First-principles data

We ran r2SCAN meta-GGA on MgNi4As2 [P42/mnm] and found that its crystal density is 7.30 g/cm^3, its ΔE vs. competing phases is 11 meV per atom, its cohesion energy is 4.05 eV atom⁻¹ and its N(E_F) is 0.50 per eV per atom.
We ran r2SCAN+U on Fe4MnCdO8 [F-43m] and found that its crystal density is 5.34 g/cm^3 and its ΔE vs. competing phases is 17 meV per atom.
We ran DFT (PBEsol) on IrPtBa2O6 [P-3m1] and found that its crystal density is 8.43 g/cm^3, its ΔE vs. competing phases is 86 meV per atom and its N(E_F) is 0.74 per eV per atom.
When Sc4Rh3Ir [I4/mmm] is calculated with r2SCAN meta-GGA, the crystal density is 8.54 g/cm^3, the ΔE vs. competing phases is 1 meV per atom, the cohesion energy is 6.04 eV atom⁻¹ and the N(E_F) is 0.27 per eV per atom.
We ran r2SCAN+rVV10 on SrPo2O2(BO3)2 [R-3m] and found that its crystal density is 6.95 g/cm^3, its ΔE vs. competing phases is 117 meV per atom and its cohesion energy is 5.23 eV atom⁻¹.
When AgCsGe2Cl6 [Pa-3] is calculated with r2SCAN meta-GGA, the crystal density is 3.25 g/cm^3, the ΔE vs. competing phases is 23 meV per atom and the cohesion energy is 3.07 eV atom⁻¹.
We ran r2SCAN+rVV10 on In4LaTlI8 [I-4] and found that its crystal density is 5.63 g/cm^3, its ΔE vs. competing phases is 40 meV per atom and its cohesion energy is 2.93 eV atom⁻¹.
We ran r2SCAN+rVV10 on BiHf3 [P4_2/n] and found that its crystal density is 13.57 g/cm^3, its ΔE vs. competing phases is 64 meV per atom, its cohesion energy is 5.80 eV atom⁻¹ and its N(E_F) is 0.56 per eV per atom.
When GaN [P4_2/mnm] is calculated with r2SCAN meta-GGA, the crystal density is 5.82 g/cm^3, the ΔE vs. competing phases is 56 meV per atom and the cohesion energy is 4.38 eV atom⁻¹. When GaN (P63mc) is measured, the density is 6.09 g/cm³ (298 K) and the cohesive energy is 206 kcal/mol.
We ran r2SCAN meta-GGA on Zn3Fe [Pmmn] and found that its crystal density is 7.86 g/cm^3, its cohesion energy is 2.21 eV atom⁻¹ and its N(E_F) is 0.472 per eV per atom.
When MoBaO2F [P4/mmm] is calculated with r2SCAN+U, the crystal density is 6.45 g/cm^3 and the ΔE vs. competing phases is 179 meV per atom.
When Ir2Ba3O9 [P6_3/mmc] is calculated with r2SCAN meta-GGA, the crystal density is 7.31 g/cm^3, the ΔE vs. competing phases is 35 meV per atom and the cohesion energy is 5.16 eV atom⁻¹.
We ran r2SCAN+rVV10 on Ba2Sb3As [Pm] and found that its crystal density is 5.83 g/cm^3, its ΔE vs. competing phases is 14 meV per atom, its cohesion energy is 3.55 eV atom⁻¹ and its N(E_F) is 0.25 per eV per atom.
When Hg2Ca [P6/mmm] is calculated with r2SCAN meta-GGA, the crystal density is 9.69 g/cm^3, the ΔE vs. competing phases is -34 meV per atom, the cohesion energy is 1.53 eV atom⁻¹ and the N(E_F) is 0.43 per eV per atom.
When MgTe [P63/mmc] is calculated with r2SCAN+rVV10, the crystal density is 4.85 g/cm^3, the ΔE vs. competing phases is 27 meV per atom and the cohesion energy is 3.16 eV atom⁻¹. In the lab, MgTe (phase not stated) shows a cohesive energy of 2.86 eV per atom (heats of formation). In the lab, MgTe (wurtzite, P63mc) shows a density of 3.85 g/cm³.
We ran r2SCAN meta-GGA on In6AuSr [P4/mmm] and found that its crystal density is 7.50 g/cm^3, its ΔE vs. competing phases is 10 meV per atom, its cohesion energy is 2.81 eV atom⁻¹ and its N(E_F) is 0.32 per eV per atom.
When Te [Pm-3m] is calculated with r2SCAN+rVV10, the crystal density is 6.62 g/cm^3, the cohesion energy is 2.42 eV atom⁻¹ and the N(E_F) is 0.547 per eV per atom. When Te (P3121) is measured, the cohesive energy is 46 kcal/mol (298 K). When Te (hexagonal chains, P3121) is measured, the density is 6.25 g/cm³ (298 K).
When Hg3S2O6 [P-1] is calculated with rev-vdW-DF2, the crystal density is 6.59 g/cm^3 and the ΔE vs. competing phases is 49 meV per atom.
We ran r2SCAN+D4 on GaCl [Fm-3m] and found that its crystal density is 3.19 g/cm^3 and its ΔE vs. competing phases is 219 meV per atom.
When VCuCs2Te3S [P-1] is calculated with r2SCAN meta-GGA, the crystal density is 4.53 g/cm^3, the ΔE vs. competing phases is 14 meV per atom and the cohesion energy is 3.36 eV atom⁻¹.
When Al3Y2Ge [R-3m] is calculated with r2SCAN meta-GGA, the crystal density is 4.64 g/cm^3, the ΔE vs. competing phases is 70 meV per atom, the cohesion energy is 4.40 eV atom⁻¹ and the N(E_F) is 0.30 per eV per atom.
We ran r2SCAN meta-GGA on SnLuLi [F-43m] and found that its crystal density is 6.12 g/cm^3, its ΔE vs. competing phases is 193 meV per atom and its cohesion energy is 3.53 eV atom⁻¹.
When AlHfMg2B8 [P6/mmm] is calculated with r2SCAN meta-GGA, the crystal density is 5.02 g/cm^3, the ΔE vs. competing phases is 20 meV per atom, the cohesion energy is 5.63 eV atom⁻¹ and the N(E_F) is 0.14 per eV per atom.
We ran r2SCAN+rVV10 on Ba2ThTe4 [Pbam] and found that its crystal density is 5.87 g/cm^3, its ΔE vs. competing phases is 21 meV per atom and its cohesion energy is 4.79 eV atom⁻¹.